{"compound": "Sc7AlN8", "space_group": "I4/mmm", "method": "mBJ", "computed band gap [eV]": 1.08}
{"compound": "KPbIrH6", "space_group": "P3m1", "method": "r²SCAN", "computed band gap [eV]": 2.22}